{"formula": "LaCu2In", "sg": "Fm-3m", "case": "Pt substituting for Cu, 1 in 16", "xc": "DFT-PBEsol", "electronic density of states near the Fermi level (within about 0.4 eV) [states/eV per atom]": 0.463}
{"formula": "Ti2W3CN4", "sg": "P3m1", "case": "neutral W-on-Ti antisite (site 1 of 2), 40-atom cell, from the pure elements", "xc": "revPBE", "remark": "doubtful: it includes the strain energy of another functional's geometry", "E_form [eV]": 1.73}
{"formula": "AlBN2(11-20)", "sg": "#156", "case": "7.1 Å slab", "xc": "DFT-PBE", "calculated lowest direct bandgap [eV]": 2.462}
{"formula": "GaInSb2(11-20)", "sg": "#156", "case": "9.1 Å slab", "xc": "SCAN", "E_vac − E_CBM [eV]": 3.91}
{"formula": "CoMoSi(110)", "sg": "#216", "case": "9.7 Å slab", "xc": "RPBE", "remark": "doubtful", "electronic density of states near the Fermi level (within about 0.2 eV) [states/eV per atom]": 0.576}
{"formula": "In8Ga2PNAs8", "sg": "C2", "xc": "DFT (LDA)", "remark": "doubtful: it includes the strain energy of another functional's geometry", "mixing energy relative to In4GaPAs4 and In4GaNAs4 in the Imm2 structure [meV atom⁻¹]": -9.831}
{"formula": "GeSi7Ti8", "sg": "#12", "case": "neutral v_Ti center (site 1 of 3), supercell size: 32 atoms, reference: pure elements", "xc": "DFT-PBEsol", "E_form [eV]": 1.63}
{"formula": "Ga2InN7Sc2Y2", "sg": "#44", "xc": "DFT-PBEsol", "remark": "doubtful", "CBM effective mass [m_e]": 0.34}